SnHg3Se4 [I4/mmm] by DFT (LDA) -> average DOS within approximately ±0.2 eV of the Fermi level 0.256 states/eV per atom
CuAl$_{8}$ [I4/mmm, no. 139] by DFT-r2SCAN -> average DOS within approximately ±0.2 eV of the Fermi level 0.299 states/eV per atom, G$_{Hill}$ 53.27 GPa, Young's modulus (Voigt–Reuss–Hill average) 135.5 GPa, elastic stiffness c11 176.3 GPa, elastic stiffness c12 62.31 GPa, elastic stiffness c13 61.24 GPa